First-principles data

At the r²SCAN level, CoAl (Pm-3m) (in compression along [111], other stresses relaxed) (remark: past the first instability in r2SCAN) shows a d_min(Co–Al) at peak stress (neighbor pairs of the unstrained lattice) of 1.71 Å, a length of the longest original Co–Al bond at the stress maximum of 2.53 Å, a min. Co-Co distance at max. stress (neighbors defined at zero strain) of 2.72 Å, a length of the longest original Co–Co bond at the stress maximum of 2.72 Å, a min. Al-Al distance at max. stress (neighbors defined at zero strain) of 2.72 Å and a length of the longest original Al–Al bond at the stress maximum of 2.72 Å.